{"compound": "Ta3S2", "space_group": "Aem2", "system": "DFT-r2SCAN optimised structure, c0 < a0 < b0", "method": "PBEsol + Boltzmann transport with a constant mean free path", "remark": "the same calculation in r2SCAN missed its lab check; its Fermi surface is small, so slight doping could change this greatly; so anisotropic that a polycrystal's value can lie far from the mean", "ordinary RH at 295 K (H ∥ a, low-field limit, negative if electron-like) [×10⁻¹⁰ m³/C]": 214, "ordinary Hall coefficient R0 at 295 K in a weak field parallel to b (negative for electron-like carriers) [×10⁻¹⁰ m³/C]": 12.2, "ordinary weak-field Hall coefficient at 295 K with the field along the c axis (negative for electron-like carriers) [×10⁻¹⁰ m³/C]": -168, "low-field ordinary Hall constant at 295 K, averaged over field directions (positive if hole-like) [×10⁻¹⁰ m³/C]": 19.3}
{"compound": "half-OH, half-H terminated Si(100)-(2×1) surface (one of each per dimer, every OH on the same side of the row)", "system": "etch step (*Si)2(*SiH)Si(OH) + HF(g) + H2O(g) → (*Si)(*SiH)SiF(OH) + *SiH + H2O(g) (HF breaking the Si-Si back bond, with H2O as the proton's relay), lateral cell area of 1.18 nm²", "method": "HSE06-D3(BJ)//r²SCAN+rVV10 with a ωB97M-V cluster correction", "remark": "not checked against measurements", "E_coads of both molecules before reaction (negative if bound) [eV]": -1.32, "ΔEr from isolated reactants to desorbed products [eV]": -0.98, "energy of reaction from the isolated reactants to the adsorbed products, without desorption [eV]": -1.51, "E_des of the gaseous product [eV]": 0.53}
{"compound": "gas-phase ion-pair formation e⁻ + ScH(NHMe)2 → ScH(NHMe)⁻ + NHMe⁺ (rearranged) + e⁻", "method": "ωB97M-V//ωB97X-D3(BJ)", "remark": "not checked against measurements", "0 K thermochemical limit for the reaction [eV]": 9.39}
{"compound": "gas-phase reaction Ba(NEt2)2 → BaH(NEt2) + EtN=CHMe", "method": "transition-state theory on PBE0-D3(BJ)", "remark": "not checked against measurements; the saddle lies below the separated products", "decadic logarithm of k∞ in s⁻¹ at a temperature of 200 °C": 1.8, "decadic logarithm of k∞ in s⁻¹ at a temperature of 300 °C": 4.1, "decadic logarithm of k∞ in s⁻¹ at a temperature of 400 °C": 5.5}
{"compound": "antipolar orthorhombic (Pbca) ZrO2 with Lu on 6.25% of the cation sites and compensating vacancies on 1.56% of the O sites", "system": "stress-free, one quasi-random Zr30Lu2O63 cell", "method": "r2SCAN meta-GGA", "remark": "not checked against measurements", "relative energy with respect to the ferroelectric Pca2_1 phase [meV per formula unit]": -6.2}
{"compound": "gaseous SnMe2(OMe)", "system": "name: methoxodimethyltin", "method": "ωB97X-D3(BJ)", "Hirshfeld spin population of the methoxide ligand": 0.09}
{"compound": "the gas-phase reaction Rh(allyl)(chd) + H2 → RhH(chd) + propene", "system": "chd: 1,3-cyclohexadiene", "method": "transition-state theory on PBE0-D3(BJ)", "remark": "not checked against measurements; a lower saddle may have been missed; oxidative addition wasn't searched", "log10(k′/s⁻¹), with k′ the pseudo-first-order rate constant at 100 Pa co-reactant and 200 °C": -12.8, "log10(k′/s⁻¹), with k′ the pseudo-first-order rate constant at 100 Pa co-reactant and 300 °C": -9.9, "log10(k′/s⁻¹), with k′ the pseudo-first-order rate constant at 100 Pa co-reactant and 400 °C": -7.8}
{"compound": "CuAl2", "space_group": "I4/mcm", "system": "free-standing 0.99 nm thick (110) film, 9 atomic layers, both faces Al-terminated and cut 1.35 Å above the next Al layer, 300 K, current along [1-1-1]", "method": "PBEsol on rescaled r²SCAN geometries", "remark": "not checked against measurements", "width-normalised Sharvin conductance GSh/W [G₀/nm]": 12.4, "ballistic conductance per unit cross-sectional area [×10¹⁵ S/m²]": 0.969, "(G_bal/A)/(G_bal/A)_bulk": 0.986, "conductivity relative to bulk at the same constant relaxation time": 0.781}
{"compound": "tetragonal (P42/nmc) ZrO2:Sr with Sr at a cation-site fraction of 6.25% and compensating V_O at an O-site fraction of 3.12%", "system": "in-plane cell vectors of the polar phase's (111) plane scaled by +2% biaxial strain, own orientation of lowest energy, one special quasi-random Zr30Sr2O62 cell", "method": "DFT-LDA", "remark": "not checked against measurements", "pseudocubic short-axis length [Å]": 5.083, "intermediate pseudocubic lattice parameter [Å]": 5.117, "longest pseudocubic lattice constant [Å]": 5.174}
{"compound": "tetragonal ZnNi", "system": "(101) single crystal, in-plane transport perpendicular to [010], fully diffuse surface scattering (p = 0)", "method": "r²SCAN + a Boltzmann size-effect model", "remark": "not checked against measurements; its bulk resistivity comes from a calculation that missed its lab check", "electrical resistivity at T = 295 K for a square cross-section interconnect line with 5 nm width [micro-ohm cm]": 22.4, "electrical resistivity at T = 295 K for a square cross-section interconnect line with 10 nm width [micro-ohm cm]": 12.9, "electrical resistivity at T = 295 K for a square cross-section interconnect line with 20 nm width [micro-ohm cm]": 8.04}
{"compound": "a shorted capacitor of polar (Pca21) Hf0.5Zr0.5O2 (001) between Mo(110) electrodes", "system": "8 cation planes thick, ordered alloy, at +1% biaxial strain, bcc Mo strained to fit the film, abrupt single-domain model, polarization counted from cubic fluorite", "method": "PBEsol on r²SCAN+rVV10 geometries", "remark": "the same calculation in HSE06 missed its lab check", "electron Schottky barrier height with polarization pointing away from the interface [eV]": 1.34, "electron barrier height for polarization directed toward the interface [eV]": 0.99, "hole injection barrier at the electrode from which the polarization points away [eV]": 2.70, "hole SBH at the interface on the head side of the polarization vector [eV]": 3.05}
{"compound": "C54 TiSi2(001) / 7.7 C atoms per nm² / bcc Mo(110) junction", "system": "stack reads bottom to top, 4-to-11 surface-cell matching with strain ≤ 2%, crystal-to-crystal rotation of close-packed rows 13°, lattice constants a < b < c", "method": "r²SCAN + Landauer transport", "remark": "this method missed its lab check on sharp joins of pure metals; an idealized interface; a lower structure may exist", "RA product [fΩ m²]": 1.99, "mean electron reflection probability 1 − ⟨T⟩, incident from the bottom TiSi2 lead [%]": 44.1, "1 − T̄ for electrons incident from the upper Mo (T̄ = mean transmission probability) [%]": 74.2, "Landauer G/A [×10¹⁵ S/m²]": 0.2976}
{"compound": "gas-phase reaction CH3C(O)OH + cyclo[OSiH2OSiH2OSiH2] → CH3C(O)OSiH2OSiH2OSiH2OH", "system": "second reactant: a molecular model of a siloxane ring of three Si; surface modeled: silica", "method": "ωB97X-D3(BJ)", "r(H–O) of the reacting bond in the first reactant [Å]": 0.97, "H–O Mayer bond order in the first reactant (reacting bond)": 0.95, "d(Si–O) of the reacting bond in the second reactant [Å]": 1.64, "MBO of the reacting Si–O bond in reactant 2": 1.11, "Hirshfeld partial charge on Si at the reaction site of the second reactant [e]": 0.51}
{"compound": "the aqueous cleavage of the Al-N bond of Al(OH)2(H2O)-NHAl(OH)2(H2O) (a cluster model of AlN) by HF2⁻", "system": "3 further explicit waters, etchant at 1 mol/L, a path on which the metal first binds the new group", "method": "ωB97M-V/SMD//B3LYP-D4", "remark": "this method missed its lab check; includes the metal's uptake of water; the metal may hold too few waters; forms with a further bridge, which can be much lower, were left out", "Gibbs free energy of the reactant complex relative to the separated reactants at 25 °C [kJ/mol]": -1.1, "ΔG‡(TS1) vs. separated reactants (Al–F formation, 25 °C) [kJ/mol]": 26.9, "Gibbs free energy at 25 °C of intermediate Int1 (after the metal binds a new ligand other than water, before bond cleavage) referenced to the infinitely separated reactants [kJ/mol]": -34.1, "relative free energy of TS2 at 25 °C (Al-F bond formation, separated reactants taken as zero) [kJ/mol]": 8.6, "ΔG(IM2) relative to isolated reactants (bond unbroken, new metal-bound group other than H₂O, T = 25 °C) [kJ/mol]": -65.8, "free energy of the third transition state (Al-N bond breaking) with respect to the isolated reactants at 25 °C [kJ/mol]": -23.0}
{"compound": "amorphous Al2O3 surface with an OH density of 7.2 nm⁻²", "system": "Mo(CO)6 adsorbed on a full inhibitor layer of 1,3-dimethylimidazol-2-ylidene (bound by IMe → IMe*; 0.9 per nm²), lateral cell area: 1.11 nm²", "method": "rev-vdW-DF2//r²SCAN+rVV10", "remark": "not checked against measurements; one patch of a glass that a learned potential made; the slab has a lower form", "E_ads of the molecule (negative = bound) [eV]": -0.68}
{"compound": "lanthanum- and yttrium-doped Pca2_1 Hf0.5Zr0.5O2 with the two dopants on 3.12% and 3.12% of the cation sites respectively and 1.56% of the O sites vacant for charge compensation", "system": "no applied stress, one SQS realization with cell contents Hf15Zr15LaYO63", "method": "r²SCAN+rVV10", "effective coordination number around Y": 6.8, "average first-shell bond length of Y [Å]": 2.268, "effective coordination number around O": 3.4, "average first-shell bond length of O [Å]": 2.141}
{"compound": "a 5-layer stack of WS2 in AbA CaC BcB CaC AcA stacking", "system": "sites lettered from the bottom, anions in capitals", "method": "DFT-LDA", "remark": "not checked against measurements", "energy of the valence band top measured from the vacuum level above [eV]": -5.297, "E_CBM − E_vac (top side) [eV]": -4.345}
{"compound": "F⁻ formation from gaseous FeOF by electron-induced ion-pair dissociation, leaving FeO⁺", "method": "PBE0-D3(BJ)//ωB97X-D3(BJ)", "remark": "not checked against measurements; a ground state's spin is unsure", "0 K thermochemical limit for the reaction [eV]": 10.30}
{"compound": "reaction TaCp(CO)3* → Ta(CO)3* + (Cp)* on Al-terminated Al3Ta(110)", "method": "r²SCAN+rVV10//rev-vdW-DF2", "remark": "the same calculation in rev-vdW-DF2 missed its lab check; the path may rise further; only an estimate, as no saddle converged", "activation energy (Ea) relative to the adsorbed reactant state [eV]": 1.66}
{"compound": "Si0.5Ge0.5(100)-(2×1), with one F on each dimer atom", "system": "etch step (*Ge)(*Si)SiF2 + HF(g) → (*Si)SiF3 + *GeH (HF breaking the Si-Ge back bond; once the site has reacted with 1 F2), at a site where one Si atom starts bonded to F at 1.59, F at 1.59, Si at 2.34, Ge at 2.38 Å, 1.22 nm² cell", "method": "ωB97M-V//r²SCAN+rVV10 with a CCSD(T) cluster correction", "remark": "not checked against measurements; one random arrangement of the alloy", "energy of adsorption before the reaction step (negative if bound) [eV]": -0.46, "energy of the product relative to the separated reactants [eV]": -1.06}
{"compound": "bare monoclinic HfO2(-111)", "system": "etch step *Hf + *OH + HCl(g) → *Hf-Cl + H2O(g) (HCl turning OH into H2O; once the site has reacted with 1 HCl), 1.31 nm² cell", "method": "transition-state theory on RPBE//r²SCAN+rVV10", "remark": "not checked against measurements; a barrierless path may exist; the products lie above the transition state", "log10(rate/s⁻¹) per free site, from the gas at 1 Torr and 600 °C": 1.5}
{"compound": "amorphous Si40C44H60 (SiC:H, [H] = 42 at.%)", "system": "reaction Si-H + HF → Si-F + H2 of one molecule with one Si-H bond, r(Si–H) = 1.5 Å, one bond selected for low E_product, attacked Si CN = 1 (H) + 3 (C), leaving H CN = 1 (Si)", "method": "r²SCAN+rVV10", "remark": "the glass is a bond-switching model", "ΔZPE of the pre-reaction complex (vs. free molecule + bare glass) [eV]": 0.05, "change in zero-point energy from the isolated gas molecule and empty glass to the transition state [eV]": -0.03, "ZPE correction to the reaction energy (relative to the free gas and the empty glass, by-product removed to the gas phase) [eV]": -0.14}
{"compound": "HfZrO4", "space_group": "Pc", "system": "La on Zr's site, polar orthorhombic phase, Hf and Zr in alternate (001) planes, charge +2, spin 3/2, about C1 symmetry, nucleus: Zr with 7 O at 2.01 to 2.26 Å, 2.2 Å from the atom with the most spin", "method": "HSE06 hybrid DFT", "remark": "a lower, rearranged state exists; the ground state is unsure; the defect's images may have set the spin's place", "⁹¹Zr quadrupole coupling constant CQ [MHz]": 31.8, "quadrupole asymmetry parameter": 0.58, "Voronoi atomic spin population ρ [electrons]": -0.027, "s-orbital spin population in the atom's PAW sphere [electrons]": -0.004, "p contribution to the site's PAW-sphere spin magnetisation [electrons]": -0.001, "d-projected spin magnetization within the atom's PAW sphere [electrons]": -0.020}
{"compound": "near-interface oxygen vacancy in a-HfO2/a-Al2O3", "system": "at a depth of 5.2 Å in amorphous HfO2 from interface 2, 4-fold coordinated by Hf", "method": "HSE06 hybrid DFT", "remark": "one site in one model; the glass itself may hold the carrier; this method missed its lab check", "(-1/-2) charge transition level above the VBM of amorphous Al2O3 [eV]": 4.92, "(-1/-2) charge transition level below the CBM of amorphous Al2O3 [eV]": 0.52}